Formula; Space group; System; Functional; Result
LiScPtSn; F4̄3m, no. 216; ε_biax = +2% in the (001) plane; hybrid DFT (HSE06); calculated smallest direct gap 1.668 eV
ordered K₀.₂₅Rb₀.₇₅AgSe; I4mm, no. 107; +1.8% shear, axes [001] and [110]; r2SCANh; "calculated smallest direct gap 1.498 eV; strain energy Es 0.280 meV per atom; σ_shear 0.180 GPa"